Calculated properties

## K4HgSb2 in R-3m
r2SCAN+rVV10 results
net magnetic moment μ: 0.0 Bohr magnetons per atom

## NaMg3In2 in P4/mmm
r²SCAN results
e-ph-limited resistivity at 300 K, minimised over current direction: 7.91 μΩ cm
maximum-to-minimum directional resistivity ratio: 2.68
phonon-limited resistivity at 77 K from the Ziman formula (r2SCAN): 1.94 μΩ cm
temperature coefficient of the phonon-limited resistivity at 300 K in r2SCAN: 0.35 % per K
Drude momentum relaxation time at T = 300 K calculated with r²SCAN: 10.0 fs
r2SCAN plasma frequency: 7.01 eV

## Rb2SbClF4 in Cmcm
r²SCAN results
density: 4.04 g/cm³
energy above the convex hull of competing phases: 58 meV/atom
cohesive energy: 3.66 eV per atom

## BaLaAgCl6 in P3
r2SCAN+rVV10 results
density: 4.38 g/cm³
energy above the convex hull of competing phases: 10 meV/atom
cohesive energy: 4.37 eV per atom

## thallium antimony sulfide in C2/c
r²SCAN results
effective hole mass m_h* along the direction of largest mass: 1.17 mₑ
hole density-of-states effective mass: 1.14 mₑ
splitting between the top two valence bands at the VBM: 0.15 eV
minimum VB1–VB2 splitting over states near the VBM: 0.00 eV
max(m_e*, m_h*) over all directions: 1.17 mₑ

## CaIrSn2 in Cmcm
anisotropic Eliashberg theory in PBEsol results
anisotropic Eliashberg T_c: 0.0 K

## RbInO2 in R-3m
HSE06, on the structure from r2SCAN results
high-frequency dielectric constant (HSE06): 3.60

## CsK2Au2 in I4/mmm
GGA-PBEsol results
formation energy: -0.1 eV per atom